Simulation summary

zinc-blende BN, nitrogen-site carbon neighboring nitrogen-site sulfur, charge +1, spin 1/2, about Cs symmetry, nucleus: B with 4 N at 1.56 to 1.58 Å, 3.97 Å from the atom with the most spin by DFT-HSE06 -> ¹¹B quadrupolar coupling constant C_Q 0.33 MHz, quadrupolar asymmetry parameter η_Q 0.06, atomic spin population (Voronoi partitioning) 0.013 electrons, spin-up minus spin-down s occupation in the atom's PAW sphere 0.001 electrons, atomic p spin population ρ_p (PAW sphere) 0.010 electrons